DFT results

Task: estimate the rev-vdW-DF2 result for Ge1 Pt1 Si1 Ti2 in Pmc21, no. 26 (remark: doubtful: it includes the strain energy of another functional's geometry).
Answer: formation enthalpy -0.73 eV/atom